DFT results

Cmcm CaSO4(100) on I41/amd YPO4(100) by r2SCAN+rVV10 → work per unit area to separate the interface into two free surfaces 1.29 J/m2, shortest interfacial contact distance 2.33 Å, interface dipole -0.230 eV
Fm-3m Ba2MgWO6(100) on C2/m Al2O3(100) by r2SCAN+rVV10 → work per unit area to separate the interface into two free surfaces 1.92 J/m2, shortest interfacial contact distance 1.96 Å, interface dipole -0.863 eV
Co2FeSi(100) (Fm-3m)/SnF4(001) (I4/mmm) by r2SCAN+rVV10 (remark: this method failed a lab check: work of separation) → work per unit area to separate the interface into two free surfaces 1.09 J/m2
Fm-3m PtIn2(111) on P63/m Si3N4(0001) by r2SCAN+rVV10 (remark: this method failed a lab check: work of separation) → work per unit area to separate the interface into two free surfaces 1.93 J/m2
Rb2O(100) (Fm-3m)/RbH(100) (Fm-3m) by r2SCAN+rVV10 → work per unit area to separate the interface into two free surfaces 0.291 J/m2, shortest interfacial contact distance 2.80 Å, interface dipole -0.853 eV
MgCl2(0001) (P-3m1)/GaP(110) (F-43m) by r2SCAN+rVV10 → work per unit area to separate the interface into two free surfaces 0.160 J/m2, shortest interfacial contact distance 3.43 Å, interface dipole -0.0723 eV
WC(11-20) (P-6m2)/CoSi2(111) (Fm-3m) by r2SCAN+rVV10 → work per unit area to separate the interface into two free surfaces 3.67 J/m2, shortest interfacial contact distance 1.85 Å, Φ(WC) − Φ(CoSi2) -0.485 eV
W(110) (Im-3m)/AlSb(110) (F-43m) by r2SCAN+rVV10 (remark: this method failed a lab check: work of separation) → work per unit area to separate the interface into two free surfaces 2.49 J/m2